Calculated properties

According to PBE0-D3(BJ)//ωB97X-D3(BJ), the gas-phase ion-pair formation e⁻ + CH2FCH=CH2 → allyl⁺ + F⁻ + e⁻ (parent molecule: 3-fluoropropene, allyl: allyl radical) (remark: not checked against measurements) has a thermochemical threshold at 0 K of 8.97 eV.
According to HSE06-D3(BJ)//r2SCAN+rVV10, the reaction [C6H3N3]H* + RuO4 → [C6H3N3]ORuO2(OH)* at a full inhibitor layer of benzotriazole (bound by benzotriazole + NH2* → C6H4N3* + NH3; 3.4 per nm²), less one molecule per cell, on non-crystalline Si3N4 with 4.3 surface NH2 and 4.3 surface NH per square nanometer (1.16 nm² cell) (remark: not checked against measurements; its edge-sharing tetrahedra may be unusually reactive; one patch of a glass that a learned potential made; the slab has a lower form) has a TS energy relative to separated reactants of 0.33 eV, a transition-state energy relative to the adsorbed state of 1.01 eV and an energy change of reaction from isolated reactants to adsorbed products of -2.26 eV.
According to HSE06-D3(BJ)//r2SCAN+rVV10, the etch step (*Si)2(*SiH)SiH + HCl(g) → (*Si)2(*SiH)SiCl + H2(g) (HCl replacing H) on Si(100)-(2×1), with one H on each dimer atom (1.18 nm² cell) (remark: not checked against measurements) has an energy of adsorption before the reaction step (negative if bound) of -0.22 eV, an overall reaction energy, separated reactants to separated products of -0.82 eV, a reaction energy before product desorption, relative to the separated reactants of -0.88 eV and a desorption energy of the volatile product of 0.06 eV.
At the r2SCAN-D4//ωB97X-D3(BJ) level, the gas-phase dissociative ionization e⁻ + Pt(CO)2(SMe2) → Pt(CO)2 + Me2S⁺ + 2 e⁻ (remark: not checked against measurements) shows a thermochemical threshold at 0 K of 9.29 eV.
According to ωB97M-V//ωB97X-D3(BJ), the gas-phase dissociative electron attachment e⁻ + BMe2(OtBu) → BMe2⁻ + OtBu (remark: not checked against measurements) has a thermochemical threshold at 0 K of 5.77 eV.
At the r2SCAN+rVV10 level, adsorbed HF on amorphous HfO2 at an OH coverage of 6.7 groups per nm² (coverage 0.84 per nm², intact) (remark: partly dissociated, with a bond stretched by over 18%; one small patch, and a learned potential made the glass; at best metastable, as a reacted form is lower in r2SCAN+rVV10) shows a q_ads (Bader, net) of -0.08 e and an E_vac(after adsorption) − E_vac(before adsorption) of 0.35 eV.
According to PBEsol on r2SCAN+rVV10 geometries, rutile TiO2 with 1 Ti replaced by Al and 1 interstitial hydrogen in a supercell of 8 formula units (lowest arrangement found, (110) film clamped to the lattice of SnO2, space group P1, the ideal rutile cell's axes a ≤ b) (remark: not checked against measurements) has a mean Born effective charge Z*_aa of O of -2.68 e, an average Z*_bb(O) of -2.59 e, a mean oxygen Born dynamical charge along c of -2.74 e, a mean Born effective charge Z*_aa of H of 0.73 e, an average Z*_bb(H) of 0.61 e and a mean hydrogen Born dynamical charge along c of 0.46 e.
According to harmonic transition-state theory on RPBE//rev-vdW-DF2, the surface reaction Al(N(CH3)2)3(ads) + CuCl(ads) → Al(N(CH3)2)3Cl(ads) + Cu(ads) on θ-CuAl2(001) with Al termination (remark: the surface itself rearranges) has a log10 of the forward rate coefficient in s⁻¹ per surface site at 200 °C, for unit coverages of the reactants of 1.2, a log10 of the forward rate coefficient in s⁻¹ per surface site at 300 °C, for unit coverages of the reactants of 3.0, a log10 of the forward rate coefficient in s⁻¹ per surface site at 400 °C, for unit coverages of the reactants of 4.3 and a log10 of the reverse rate coefficient in s⁻¹ per surface site at 300 °C, for unit coverages of the reacting species of 6.6.
At the B2GP-PLYP-D3(BJ)//ωB97X-D3(BJ) level, the gas-phase dissociative ionization e⁻ + C3H6 → allyl + H⁺ + 2 e⁻ (parent molecule: propene, allyl: allyl radical) (remark: this method's mean absolute error is over its lab check's limit) shows a thermochemical threshold at 0 K of 17.22 eV.
According to HSE06 on r2SCAN+rVV10 geometries, t-phase Hf0.5Zr0.5O2 (P42/nmc) with 6.25% Y (cation-site basis) and 1.56% compensating O vacancies (O-site basis) (clamped to the polar phase's (001) plane at -2% biaxial strain, in its own lowest orientation, one quasi-random Hf15Zr15Y2O63 cell) (remark: not checked against measurements) has an energy of the highest filled state with respect to the polar Pca2_1 film's, with the anions as the alignment reference of -0.04 eV and a CBM position referenced to the CBM of the polar Pca21 film, using anion alignment of 0.74 eV.
At the r2SCAN+rVV10 level, calcium and tantalum co-doped zinc blende GaN, 8.33 at.% Ca and 4.17 at.% Ta on the cation sublattice (stress-free, one quasi-random Ga42Ca4Ta2N48 cell) shows a volume per cation site of 23.80 Å^3.
According to r2SCAN on r2SCAN+rVV10 geometries, one Ar atom in methyl-terminated OSG (SiCOH) with Me/Si ≈ 0.67 (Si27C18O45H54 cell) (at one cell's bottleneck, centred 1.14 Å from the nearest atom of the undisturbed glass, closest contact Ar to H 2.66 Å) (remark: not checked against measurements; the glass is a bond-switching model) has a permeation barrier (highest point on the lowest-barrier path through the glass, relative to the free gas) of 0.86 eV and a diffusion barrier (highest point on the lowest-barrier path through the glass, relative to the lowest-energy site) of 0.85 eV.
At the a collision-limit estimate on r2SCAN-D4//PBE0-D3(BJ) with Lindemann falloff level, the gas-phase reaction Hf(CH3O)(MeCp)2(CH3) → Hf(CH3O)(MeCp)2 + CH3 (remark: not checked against measurements) shows a log10 of the upper-bound first-order rate constant (s⁻¹) at 300 °C under 100 Pa of N2 of -4.2.
According to RPBE//rev-vdW-DF2, a layer of adsorbed CH3 on silicon-terminated CoSi2 (111) (1.12 nm² cell) (remark: not checked against measurements; lies above a mixture of thinner and denser layers in rev-vdW-DF2) has an average E_ads at 3.6 adsorbates/nm², negative for exothermic adsorption of -1.89 eV.
According to ωB97X-D3(BJ), gaseous Au(PMe3) (name: (trimethylphosphine)gold) has a ZPE correction of 3.125 eV.
According to ωB97X-D3(BJ), gaseous LaFCl2⁻ (doublet, anion of: dichlorofluorolanthanum) has a harmonic frequency 1 of 6 (lowest to highest) of 60 1/cm, a harmonic frequency 2 of 6 (lowest to highest) of 78 1/cm, a harmonic frequency 3 of 6 (lowest to highest) of 97 1/cm, a harmonic frequency 4 of 6 (lowest to highest) of 278 1/cm, a harmonic frequency 5 of 6 (lowest to highest) of 286 1/cm and a harmonic frequency 6 of 6 (lowest to highest) of 475 1/cm.